- Na2PdH4 (P4/mmm): r2SCAN+rVV10 elastic shear modulus 17 GPa, Young's modulus 42 GPa